[r2SCAN] SrMg₉Al₂ in I4₁/amd: real part of the dielectric function at 633 nm = -25, absorptive part ε2 of the complex permittivity for 633 nm light = 24
[r2SCAN] TiIrSi in Pnma: real part of the dielectric function at 633 nm = 5.4, absorptive part ε2 of the complex permittivity for 633 nm light = 24
[r2SCAN] CaAgSn2 in Cmcm: real part of the dielectric function at 633 nm = 2.7, absorptive part ε2 of the complex permittivity for 633 nm light = 15
[r2SCAN] CaPd₇ in Fm3̄m: real part of the dielectric function at 633 nm = -8.6, absorptive part ε2 of the complex permittivity for 633 nm light = 16
[r2SCAN] ZrIrGe in Pnma: real part of the dielectric function at 633 nm = 7.0, absorptive part ε2 of the complex permittivity for 633 nm light = 22
[r2SCAN] Hf₄Zn₃Ga in Pmmm: real part of the dielectric function at 633 nm = 0.21, absorptive part ε2 of the complex permittivity for 633 nm light = 19
[r2SCAN] Au₄Zn₂AlSn in R3̄m: real part of the dielectric function at 633 nm = -22, absorptive part ε2 of the complex permittivity for 633 nm light = 14
[r2SCAN+rVV10] Bi₄As₃S in Pm: real part of the dielectric function at 633 nm = -13, absorptive part ε2 of the complex permittivity for 633 nm light = 55
[r2SCAN] Mn8N in I4/mmm: real part of the dielectric function at 633 nm = 2.9, absorptive part ε2 of the complex permittivity for 633 nm light = 12
[r2SCAN] Mg2Ir3Ge in R-3m: real part of the dielectric function at 633 nm = -2.0, absorptive part ε2 of the complex permittivity for 633 nm light = 25
[r2SCAN] Sc₃MoAl₈ in R3m: real part of the dielectric function at 633 nm = 2.5, absorptive part ε2 of the complex permittivity for 633 nm light = 28
[r2SCAN+rVV10] Ba₃Pd₄Bi₄ in Pmmm: real part of the dielectric function at 633 nm = 3.9, absorptive part ε2 of the complex permittivity for 633 nm light = 10
[r2SCAN] RhCuGa₄ in I4₁/amd: real part of the dielectric function at 633 nm = -11, absorptive part ε2 of the complex permittivity for 633 nm light = 11
[r2SCAN] Tm₅In₃ in P6₃/mcm: real part of the dielectric function at 633 nm = -2.1, absorptive part ε2 of the complex permittivity for 633 nm light = 19
[r2SCAN] YAu₈In₂ in C2/m: real part of the dielectric function at 633 nm = -9.3, absorptive part ε2 of the complex permittivity for 633 nm light = 19
[r2SCAN] ScVFe₂ in P4/mmm: real part of the dielectric function at 633 nm = -1.1, absorptive part ε2 of the complex permittivity for 633 nm light = 20
[r2SCAN] Ca₃MgIn in Cmcm: real part of the dielectric function at 633 nm = -6.8, absorptive part ε2 of the complex permittivity for 633 nm light = 8.3
[r2SCAN] ScFeC₂ in P4/nmm: real part of the dielectric function at 633 nm = 2.8, absorptive part ε2 of the complex permittivity for 633 nm light = 19
[r2SCAN] HoPdGa in Pnma: real part of the dielectric function at 633 nm = -6.7, absorptive part ε2 of the complex permittivity for 633 nm light = 14
[r2SCAN] Sc₅In₃ in P6₃/mcm: real part of the dielectric function at 633 nm = -4.4, absorptive part ε2 of the complex permittivity for 633 nm light = 12
[r2SCAN] SrMg₆Cu₆ in Immm: real part of the dielectric function at 633 nm = -17, absorptive part ε2 of the complex permittivity for 633 nm light = 6.6
[r2SCAN] CaCuGe in P6̄m2: real part of the dielectric function at 633 nm = 4.5, absorptive part ε2 of the complex permittivity for 633 nm light = 12
[r2SCAN] SrLaAuZn in P4mm: real part of the dielectric function at 633 nm = -8.5, absorptive part ε2 of the complex permittivity for 633 nm light = 13
[r2SCAN] Y2Ni2In in Cmmm: real part of the dielectric function at 633 nm = -4.6, absorptive part ε2 of the complex permittivity for 633 nm light = 16